## Rb4IrO4 in I4/m, neutral O vacancy, 36-atom cell, from the pure elements
HSE results
remark: not the ground state; doubtful: it includes the strain energy of another functional's geometry
E_form: 3.62 eV

## Al₂Ni₂PtRu in P4mm, no. 99, neutral vacant Ru site, 24-atom cell, from the pure elements
DFT-LDA results
remark: doubtful: it includes the strain energy of another functional's geometry
E_form: 1.40 eV

## Y₆As₂PTe₃ in P-1, no. 2, neutral P self-interstitial, 36-atom cell, from the pure elements
MS-B86bl results
remark: doubtful: it includes the strain energy of another functional's geometry
E_form: 1.61 eV

## GaMnMoC in P6₃mc, no. 186, neutral vacant Mo site, 32-atom cell, from the pure elements
PET-OMat-S (machine-learned potential) results
E_form: 1.67 eV

## Ag₃Au₇ in P-1, no. 2, neutral Ag antisite on the Au site (site 1 of 4), 30-atom cell, Ag-rich
optB88-vdW results
remark: doubtful: it includes the strain energy of another functional's geometry
E_form: -0.13 eV

## Al₆Ag₆Ca in C2/m, no. 12, neutral vacant Ag site (site 2 of 3), 26-atom cell, from the pure elements
optB88-vdW results
remark: doubtful: it includes the strain energy of another functional's geometry
E_form: 0.71 eV

## Fe₄Nb₅Si₄ in I4/m, no. 87, neutral Nb antisite on the Si site, 26-atom cell, from the pure elements
MACE-MPA-0 (machine-learned potential) results
E_form: 3.73 eV

## Ga₃PdSr₂ in P-6m2, no. 187, neutral H interstitial, 24-atom cell, from the pure elements
PET-OMat-S (machine-learned potential) results
E_form: -0.20 eV

## Ag12CuIn3 in P4/mmm, neutral Ag vacancy (site 4 of 5), 32-atom cell, from the pure elements
r²SCAN results
E_form: 0.65 eV

## HgCd₄MgS₆ in Cm, no. 8, neutral Hg antisite on the Cd site (site 1 of 4), 36-atom cell, from the pure elements
r²SCAN results
E_form: 1.22 eV

## AlInSc₄N₆ in P2/m, no. 10, neutral O interstitial, 24-atom cell, from the pure elements
GGA-PBEsol results
E_form: 0.21 eV

## ScHf3Ir12 in P4/mmm, neutral Hf vacancy (site 2 of 2), 32-atom cell, from the pure elements
GGA-PBEsol results
E_form: 6.03 eV

## AlCu₆Mg in P-6m2, no. 187, neutral vacant Cu site (site 2 of 2), 24-atom cell, from the pure elements
r²SCAN results
E_form: 0.81 eV

## Nb₇Ta in I4/mmm, no. 139, neutral vacant Ta site, 32-atom cell, Ta-rich
GAM results
remark: doubtful: it includes the strain energy of another functional's geometry
E_form: 4.46 eV

## Ni₃Ge in P6₃/mmc, no. 194, neutral vacant Ni site, 24-atom cell, Ni-rich
r2SCAN+rVV10 results
E_form: 0.93 eV

## Cu₃PSe₄ in P-43m, no. 215, neutral vacant Se site, 32-atom cell, from the pure elements
PET-OMat-S (machine-learned potential) results
E_form: 1.18 eV